Calculated properties

| formula | space group | system | functional | remark | result |
|---|---|---|---|---|---|
| rhombohedral Pt6Y2Si | R-3m | - | HSE | doubtful: it includes the strain energy of another functional's geometry | formation energy -1.27 eV/atom |
| rhombohedral CrFrSe2 (11-20) | R-3m | 7.7 Å thick layer | r²SCAN | - | IP 3.21 eV |
| orthorhombic In2TlHg3Y3Mg3 | Imm2 | - | PET-MAD-S 1.6 (machine-learned potential) | - | B_0 55 GPa |
| trigonal ordered Hf0.25Ti0.75As0.5P0.5 (11-20) | P3m1 | 7.1 Å thick layer | r²SCAN | - | electronic density of states near the Fermi level (within about 0.2 eV) 0.704 states/eV per atom |
| InGaAs2 | Amm2 | (010) surface, 8.2 Å film | SG4 | doubtful: it includes the strain energy of another functional's geometry | surface energy γ 0.46 J/m² |
| tetragonal AuPtMg2Ba | I4mm | neutral C interstitial (C(i)), 25 atoms per supercell, pure elements as reference | mBEEF | doubtful: it includes the strain energy of another functional's geometry | formation energy E_f 1.77 eV |
| monoclinic Au2Ni | C2/m | - | GGA-PBEsol | without LO-TO splitting | highest Γ-point phonon frequency 231 1/cm |
| triclinic Sn3Pb4Te7 | P-1 | neutral O interstitial (O(i)), supercell size: 28 atoms | HSE | - | calculated largest eigenvalue gap in the neighborhood of the Fermi level 0.627 eV; calculated energy of the lowest unoccupied state relative to the highest occupied state 0.000 eV |
| tetragonal Al4NiCoRu2 | I4/mmm | - | HISS | - | calculated band gap 0.00 eV |
| PtGaSi | P4/nmm | neutral Ga-on-Si antisite, 24-atom cell | r2SCAN+D3(BJ)-ATM | - | electronic density of states near the Fermi level (within about 0.4 eV) 0.330 states/eV per atom |
| orthorhombic IrPTe | Pmn21 | - | HSE | - | calculated lowest direct bandgap 1.868 eV; harmonic mean of the directional hole effective masses 0.264 m_e |
| trigonal ZnCoSc | P31m | Pt replacing Co (Pt(Co)) (next to 6 Sc and 3 Zn), 1/9 substitution | TM | - | electronic density of states near the Fermi level (within about 0.4 eV) 0.767 states/eV per atom |
| monoclinic VTiSi4 | C2/m | neutral vanadium vacancy defect (Va(V)), 36 atoms per supercell, pure elements as reference | GGA-PBEsol | doubtful: it relaxed to a cell whose proportions differ from the given one's by over 8% | formation energy E_f 1.49 eV |
| tetragonal Al4NiPtRu2 (110) | P4/mmm | 10.6 Å thick layer | HSE | doubtful: it includes the strain energy of another functional's geometry | surface energy γ 2.10 J/m² |
| tetragonal Ag4NiSc5 | P4/mmm | - | r²SCAN | - | lattice constant a 3.313 Å; c 17.36 Å; mass per unit volume 6.232 g/cc; mean nearest-neighbour (NN) spacing 2.895 Å; minimum atomic pair distance r_min 2.782 Å |
| tetragonal PtCoFe9Mn | P4mm | Ag replacing Fe (Ag(Fe)) (site 2 of 6), 1/18 substitution | r²SCAN | - | electronic density of states near the Fermi level (within about 0.4 eV) 0.595 states/eV per atom; spin polarization near E_F -54.45 %; maximum atom-resolved spin moment 3.438 Bohr magnetons |
| tetragonal Al2CuPt3 (110) | P4/mmm | 4.0 Å thick layer | HSE12s+SOC | - | calculated band gap 0.00 eV |
| NiRe2O8 | P-3m1 | neutral Re vacancy, 33-atom cell | HSE | - | calculated largest eigenvalue gap in the neighborhood of the Fermi level 2.733 eV; calculated energy of the lowest unoccupied state relative to the highest occupied state 2.733 eV; total magnetic moment per cell 7 Bohr magnetons; maximum atom-resolved spin moment 1.767 Bohr magnetons |
| tetragonal ordered Mg1.5Zn0.5ScAu | P-4m2 | Hg replacing Zn (Hg(Zn)), 1/4 substitution | GGA-PBEsol | - | ΔE_sub -0.26 eV |
| magnesium metagermanate (MgGeO3) | - | (110)-oriented film, ca. 8 Å thick, outermost oxygen exchanged for sulfur | r²SCAN | - | EA 5.10 eV |
| monoclinic ordered Hf2.5Zr0.5C2N | C2/m | - | SevenNet-l3i5 (machine-learned potential) | - | B_0 237 GPa |
| NH4At | P-43m | (110) surface, 15.4 Å film | GGA-PBEsol | - | EA 2.56 eV |
| monoclinic Sn2CaBr6 | C2/m | 2D form, N = 3 layers | HSE | - | IP 7.02 eV |
| 4H-lead iodide | - | 2D form, N = 3 layers | rev-vdW-DF2 | - | IP 6.36 eV |